Calculated properties

hexagonal La$_{2}$O$_{3}$, Sr$_{\mathrm{La}}$ defect, q = -1
functional: r²SCAN
Bader effective charge of an individual La atom at a distance of 3.9 Å from the defect center: 2.08 e
Bader effective charge of an individual La atom at a distance of 5.4 Å from the defect center: 2.08 e

CHf (space group Fm$\bar{3}$m), interstitial F diffusion, lowest-energy state has F occupying a C site with that C displaced, partial pressures of HF and H$_{2}$ both 1 bar, assuming dilute solution and no compound
functional: r2SCAN + harmonic transition-state theory
remark: not checked against measurements; reaching this path from the most stable site may cost more
common logarithm of the permeability coefficient in atoms per metre per second at 100 °C: -58.8
common logarithm of the permeability coefficient in atoms per metre per second at 400 °C: -24.6
common logarithm of the permeability coefficient in atoms per metre per second at 800 °C: -8.7

GaN(10$\bar{1}$0) with all outermost Ga and N atoms singly capped by F and H respectively, etch step *GaF + *NH + HF(g) + HF(g) → *GaF-F + *NH-H + HF(g) (HF splitting its H-F bond over GaF and NH, with a second HF as the proton's relay), 0.99 nm² supercell
functional: r2SCAN+rVV10
remark: not checked against measurements
ΔE$_{ads}$ of the co-adsorbed reactant pair (negative if favorable): -1.25 eV
reaction energy from separated reactants to separated products: 1.21 eV
ΔE$_{r}$ for the most favorable site identified (isolated reactants → isolated products): 0.71 eV
reaction energy before product desorption (relative to isolated reactants): 0.64 eV

FeCl$_{2}$ surface with (10$\bar{1}$4) orientation, reaction Fe(py)2* + 2 Cl* → Fe vacancy + FeCl2(py)2(g) (py = pyridine) at a top Fe atom (originally bonded to 5 Cl), surface unit cell of 1.50 nm²
functional: HSE06-D3(BJ)//r2SCAN+rVV10
remark: not checked against measurements; includes a rearrangement of the surface; the vacancy's form may be peculiar to r2SCAN+rVV10
energy to desorb the etch product: 2.78 eV

alpha-Al$_{2}$O$_{3}$ (space group R$\bar{3}$c), nearest-neighbor Ge$_{\mathrm{Al}}$–Cl$_{\mathrm{O}}$ pair, charge -1, spin 1/2, about C1 symmetry, nucleus: O with 3 Al at 1.78 to 1.88 Å, 2.87 Å from the atom with the most spin
functional: HSE
Fermi contact hyperfine coupling a$_{iso}$ of ¹⁷O: -11.5 MHz
axial component of the ¹⁷O hyperfine tensor, (A∥ − A$_{iso}$)/2: -2.77 MHz
¹⁷O quadrupole coupling constant: 3.64 MHz
asymmetry parameter η: 0.70
net unpaired spin inside the atomic Voronoi polyhedron: 0.029 electrons
PAW-sphere s spin population of the atom: 0.001 electrons

bare Ir(111), C atom (bonded to H and 2 C, and to Ir of the surface; one of 4 alike) of intact adsorbed CoCp2, coverage 0.98 per nm²
functional: r2SCAN on r2SCAN+rVV10 geometries
remark: partly dissociated, with a bond stretched by over 18%; may be in another magnetic state
Bader charge on C in the ground state: -0.07 e
C Bader charge (core-hole state, incl. hole charge): -1.04 e
core-hole-induced increase in the adsorbate's Bader electron count (overestimates CT): 0.95
spread of initial-state C 1s binding-energy shifts over like sites (maximum minus minimum): 0.66 eV

(0001)-oriented β-Si$_{3}$N$_{4}$ with 6.0 NH$_{2}$ and 6.0 NH surface species per nm², loss peak (mostly the bend of NH bonded to two Si) in the infrared difference spectrum (after less before, reacting groups only, field normal to the surface, 20 cm-1 line width) of the step Mo(CO)6 → Mo(CO)5* + CO, 1.5 nm² supercell
functional: r2SCAN+rVV10
remark: not checked against measurements; the product may have lower forms
loss of infrared intensity per cell, expressed as that of a single line of equal height: 25 km/mol

monoclinic HfO$_{2}$, nearest-neighbor N$_{\mathrm{i}}$–Nb$_{\mathrm{Hf}}$ pair, charge +1, spin 1/2, about C1 symmetry, nucleus: Nb with 7 O at 1.98 to 2.29 Å and 1 N at 2.09 Å, part of the defect, 2.09 Å from the atom with the most spin
functional: PBEsol on HSE06 geometries
remark: transition-metal guests' couplings missed their lab check; this charge is never the stable one
⁹³Nb isotropic hyperfine coupling constant: -23.8 MHz
dipolar ⁹³Nb hyperfine coupling T (A∥ = A$_{iso}$ + 2T): 2.21 MHz

Cu at the Σ3 (112)[1-10] symmetric tilt grain boundary in fcc Rh, 1.41 solute atoms per nm²
functional: GGA-PBEsol
remark: the same calculation in r2SCAN missed its lab check
ΔE$_{seg}$ of the lowest-energy segregation site vs. the most stable bulk Rh site (negative = favourable): -0.17 eV

Pca2₁ Hf$_{0.5}$Zr$_{0.5}$O$_{2}$ with Y on 3.12% and P on 3.12% of the cation sites, fully relaxed (zero stress), one Hf$_{15}$Zr$_{15}$YPO$_{64}$ SQS realization, single ferroelectric domain, Voigt axes 1 ∥ long lattice vector and 3 ∥ P counted from fluorite
functional: r²SCAN
remark: not checked against measurements
second-order elastic constant C44: 84 GPa
second-order elastic constant C55: 74 GPa
second-order elastic constant C66: 112 GPa

isolated Mn_ad on Au(111) (biaxial tension, ε = 1.5%)
functional: r2SCAN+rVV10
place-exchange energy with a surface atom: -0.569 eV

germanium interstitial in amorphous Ta$_{75}$Si$_{25}$, largest interstitial voids as initial sites, relaxed, arithmetic mean over sites
functional: PBEsol on r2SCAN geometries
remark: the same calculation in r2SCAN missed its lab check; a learned potential made the glass; single hops understate the barrier to diffusion
lowest hopping barrier (single jump): 0.72 eV
solution energy at the saddle point of the lowest-barrier hop, relative to bulk Ge: 1.30 eV

Hf_N defect in a freestanding h-BN monolayer
functional: dielectric-dependent range-separated hybrid r2SCAN
remark: the same atoms are lower as another defect; the conduction band edge is a weakly bound state; such values missed their lab check
(1+/0) level's depth below the conduction band minimum: 5.10 eV
(0/1-) level's depth below the conduction band minimum: 2.47 eV

non-crystalline In–Ga–Zn oxide with [In]:[Ga]:[Zn] = 5:1:3, O atom (neighbours Zn at 1.91 Å (which has 4 O), Zn at 1.97 Å (4 O), In at 2.20 Å (4 O), In at 2.33 Å (4 O); 2.63 Å from the defect) at an O vacancy with one H 2.5 Å away (charge -1; as H on metal; the missing O was bonded to 3 In and 1 Zn; the metals nearest to the vacant site are In at 1.6 Å, In at 1.8 Å, Zn at 2.7 Å, In at 2.7 Å and In at 3.3 Å)
functional: r²SCAN
remark: such values missed their lab check; a learned potential made the glass; metals trap two of the electrons, and in HSE06 such forms are almost never as stable as charge +1
nuclear quadrupole coupling constant C_Q of ¹⁷O: 2.89 MHz
electric field gradient asymmetry parameter: 0.61

Si_P-doped InAlP$_{2}$ (P-4m2) at 6.25% site fraction, 1.4×10²¹ Si/cm³, non-SOC calculation, ordered alloy host at its undoped r2SCAN lattice constants, periodic neutral impurity array
functional: TASK on r2SCAN geometries
remark: not checked against measurements; one dopant per cell can't show mixed charge states
number of delocalised holes introduced per dopant: 1

non-crystalline Al$_{2}$O$_{3}$ layer over a non-crystalline In$_{3}$GaZn$_{2}$O$_{8}$ underlayer, O atom (bonded to 2 Al at 1.93 to 1.98 Å, 1 Zn at 1.98 Å and 1 In at 2.18 Å; 3.0 Å from the defect's centre; 0.5 Å into the amorphous In3GaZn2O8 from the interface) at an In vacancy with added H (charge -2; 2.3 Å into the amorphous In3GaZn2O8 from the interface) in a stack
functional: PBEsol ΔSCF on HSE06 geometries
remark: atoms' shifts narrowly missed their lab check; one small model of the interface; includes a wider rearrangement of the stack; atoms move off their sites
core-level shift (CLS) of O 1s from its mean binding energy inside the pristine (defect-free) amorphous In$_{3}$GaZn$_{2}$O$_{8}$: -0.48 eV
O 1s binding energy shift due to initial-state effects, relative to the line averaged over the interior of the amorphous In$_{3}$GaZn$_{2}$O$_{8}$ before the defect is introduced: -1.05 eV
final-state contribution to the O 1s core-level shift relative to the mean line inside defect-free amorphous In$_{3}$GaZn$_{2}$O$_{8}$: 0.57 eV

reactant complex of the gas-phase abstraction Ru(cymene)(tmm) + CH3 → Ru(cyclo[C(CH(CH2)(CH3))CHCHC(CH3)CHCH])(tmm) + CH4, doublet; cymene: p-cymene, tmm: trimethylenemethane
functional: ωB97M-V//ωB97X-D3(BJ)
remark: not checked against measurements
relative enthalpy at 298 K (vs. separated reactants): -4.9 kJ/mol

Si$_{3}$Ti$_{5}$ (space group P6$_{3}$/mcm), one F atom captured by the Ti monovacancy, most stable of the nonequivalent Ti vacancy sites, F neighboring 5 Ti
functional: r²SCAN
remark: not checked against measurements; includes the vacancy's move to another kind of site; a site further from the vacancy may bind it more
interstitial F–vacancy binding energy without zero-point correction (positive = attractive): -0.09 eV
interstitial F–vacancy binding energy including zero-point energy (positive = attractive): -0.10 eV

hydroxylated monoclinic ZrO2(001), with 7.5 bridging OH per nm², band of the bend of OH bonded to two Zr (mixed with the antisymmetric Zr-O stretch of OH bonded to two Zr; symmetric Zr-O stretch of OH bonded to two Zr; the 4th highest in wavenumber of 4 such; 5 modes per cell), 1.1 nm² cell
functional: r2SCAN+rVV10
remark: such values missed their lab check in r2SCAN+rVV10; less sure, as it couples to atoms that were held
harmonic band position averaged over modes with intensities as weights: 504 cm⁻¹

non-crystalline In–Ga–Zn oxide with [In]:[Ga]:[Zn] = 2:1:3, Zn atom (bonded to 4 O; 3.97 Å from the defect) at interstitial H (charge +1; as a hydroxyl; nearest metals Zn at 2.4 Å, In at 2.7 Å, In at 2.7 Å, Zn at 2.9 Å and Zn at 3.0 Å)
functional: HSE06 on r2SCAN geometries
remark: such values missed their lab check; a learned potential made the glass
C_Q (e²qQ/h) of ⁶⁷Zn: 15.6 MHz

wurtzite AlN (space group P63mc), Ge on Al's site next to a vacancy of Al, charge -1, spin 1/2, about Cs symmetry, nucleus: Al with 4 N at 1.89 to 1.91 Å, 2.79 Å from the atom with the most spin
functional: HSE
²⁷Al nuclear quadrupole coupling constant (NQCC): 2.57 MHz
asymmetry parameter η: 0.07
net unpaired spin inside the atomic Voronoi polyhedron: -0.001 electrons
integrated p spin density inside the atomic PAW sphere: -0.002 electrons

elementary step TiF$_{4}$(ads) + H(ads) → TiF$_{3}$(ads) + HF(ads) on Al-terminated Al$_{3}$Ti(110) at a precoverage of 17.1 H nm⁻², 1.4 nm² surface supercell
functional: rev-vdW-DF2
remark: this method missed its lab check on clean surfaces' barriers; the layer rearranges into a higher form than its reference, and a lower one may exist; the search may have missed a lower arrangement of the layer; the barrier may be too low, as DFT didn't follow the whole path; a lower path may have been missed; a lower minimum lies just before the saddle; only an estimate, as no saddle converged
transition-state energy relative to the separately adsorbed reactants: 1.75 eV

α-cristobalite SiO2(101) with 4.9 single silanols per nm², etch step (*O)3Si(OH) + HF(g) + HF(g) → (*O)3SiF + HF(g) + H2O(g) (HF replacing OH, with a second HF as the proton's relay), 1.63 nm² cell
functional: ωB97M-V//r2SCAN+rVV10 with a CCSD(T) cluster correction
remark: not checked against measurements
pre-reaction coadsorption energy of both molecules, negative when bound: -1.17 eV

amorphous In-Zn oxide (In:Zn = 1:5), O atom (bonded to 4 Zn; 2.75 Å from the defect) at an O vacancy (charge +2; the missing O was bonded to 2 In and 2 Zn; nearest metals Zn at 2.3 Å, Zn at 2.4 Å, In at 2.4 Å, In at 2.7 Å and Zn at 2.9 Å)
functional: r²SCAN
remark: such values missed their lab check; a learned potential made the glass
nuclear quadrupole coupling constant C_Q of ¹⁷O: 2.43 MHz
electric field gradient asymmetry parameter: 0.86